reaction SiCl3(NCO)(g) + e⁻ → SiCl3⁺(g) + NCO⁻(g) + e⁻ / CCSD(T)//ωB97X-D3(BJ) (remark: not checked against measurements) / 0 K thermochemical threshold energy 9.38 eV